Task: estimate the effective-mass theory with HSE06 parameters and dopant level result for Si with 7×10¹³ cm⁻³ B at +0.42% strain (remark: the next with an even envelope).
Answer: next-level splitting 27.1 meV